PtPdNi2Si4 in Pm, +1% biaxial strain in the (001) plane by PBEsol => DOS near E_F (about ±0.2 eV) 0.286 states/eV per atom